Q: What does r²SCAN molecular dynamics give for the recoil ejection of GaCl from the surface of Cl/GaAs(110) at a coverage of 3.0 atoms/nm² on the initially bare surface (5.882 eV recoil along the outward surface normal applied to GaCl as a unit, bridging ligands included, 3 Ga-As and 1 Cl-Ga surface bonds, Ga 1.91 Å beneath the topmost atom, 1.35 nm² supercell, T = 0 K, single MD trajectory)?
A: The force pulling the GaCl back (at 232.96 fs) is 0.26 eV/Å.